With HSE06 on r2SCAN geometries, we obtain for a Zn atom (with a share of the trapped electrons; neighbours O at 1.94 and 2.06 Å; nearest metal Zn at 2.43 Å; 2.04 Å from the defect) at interstitial H (charge -1; as a hydroxyl; nearest metals Zn at 2.0 Å, Zn at 2.3 Å, Zn at 2.5 Å, Zn at 2.5 Å and Zn at 2.8 Å) in a-In-Zn-O (cation ratio In:Zn = 1:5) (remark: such values missed their lab check; a learned potential made the glass; it may ionize in a larger cell; metals trap two of the electrons, and in HSE06 such forms are almost never as stable as charge +1) a C_Q (e²qQ/h) of ⁶⁷Zn of 41.5 MHz and an asymmetry parameter of the nuclear quadrupole interaction of 0.85.
With r2SCAN with semicore states, we obtain for a Zn atom (bonded to 4 O at 1.93 to 2.10 Å) in a-Ga-Zn-O (cation ratio Ga:Zn = 1:2) (pristine, quenched model 3) (remark: such values missed their lab check; a learned potential made the glass) a C_Q (e²qQ/h) of ⁶⁷Zn of 21.4 MHz.